DFT results

When bis(N,N'-diisopropylacetamidinato)cobalt adsorbed on a full inhibitor layer of (dimethylamino)trimethylsilane (bound by SiMe3(NMe2) + H* → SiC3H9* + C2H7N; 2.8 per nm²), less one molecule per cell, on amorphous SiO2 with 4.1 OH/nm² (at a gas pressure of 10 Pa, in a 1.45 nm² simulation cell) is calculated with transition-state theory on rev-vdW-DF2//r2SCAN+rVV10 (remark: not checked against measurements; one patch of a glass that a learned potential made; the slab has a lower form; with estimated vibrations), the log10 of the equilibrium fractional coverage by the intact molecule at 250 °C, ignoring reactions is -9.7. When bis(ethylcyclopentadienyl)ruthenium adsorbed on hydroxylated monoclinic HfO2(-111), with 2.3 terminal OH and 2.3 bridging OH per nm² (1.31 nm² cell, gas at 10 Pa) is calculated with transition-state theory on ωB97M-V//r2SCAN+rVV10 (remark: not checked against measurements), the log10 of the equilibrium fractional coverage by the intact molecule at 250 °C, ignoring reactions is -3.1. We ran transition-state theory on r2SCAN+rVV10 on Mo(CO)6 adsorbed on a full inhibitor layer of trichloro(propyl)silane (bound by Si(nPr)Cl3 → SiC3H7Cl2* + Cl*; 1.7 per nm²) on bare TiN(100) surface (at a gas pressure of 10 Pa, in a 1.78 nm² simulation cell) (remark: not checked against measurements; with estimated vibrations) and found that its log10 of the equilibrium fractional coverage by the intact molecule at 250 °C, ignoring reactions is -4.0. When tricarbonyl(trimethylenemethane)ruthenium adsorbed on a full inhibitor layer of butanethiol (bound by BuSH → C4H9S* + ½ H2; 6.1 per nm²), less one molecule per cell, on W(110) (clean surface) (at a gas pressure of 10 Pa, in a 1.48 nm² simulation cell) is calculated with transition-state theory on rev-vdW-DF2//r2SCAN+rVV10 (remark: not checked against measurements; the reference layer relaxed to a lower form; with estimated vibrations), the log10 of the equilibrium fractional coverage by the intact molecule at 250 °C, ignoring reactions is -9.9. When tricarbonyl(trimethylenemethane)ruthenium adsorbed on a full inhibitor layer of (dimethylamino)dimethyl(octyl)silane (bound by SiMe2(nOct)(NMe2) → SiC12H28N* + ½ H2; 1.3 per nm²), less one molecule per cell, on Cu(111) (clean surface) (at a gas pressure of 10 Pa, in a 1.48 nm² simulation cell) is calculated with transition-state theory on rev-vdW-DF2//r2SCAN+rVV10 (remark: not checked against measurements; with estimated vibrations), the log10 of the equilibrium fractional coverage by the intact molecule at 250 °C, ignoring reactions is -7.8. When (cyclopentadienyl)tris(dimethylamido)hafnium adsorbed on a full inhibitor layer of octylphosphonic acid (bound by OctPO3H2 → PC8H18O3* + ½ H2; 5.7 per nm²) on Ru(0001) (clean surface) (at a gas pressure of 10 Pa, in a 1.57 nm² simulation cell) is calculated with transition-state theory on rev-vdW-DF2//r2SCAN+rVV10 (remark: not checked against measurements; with estimated vibrations), the log10 of the equilibrium fractional coverage by the intact molecule at 250 °C, ignoring reactions is -12.0.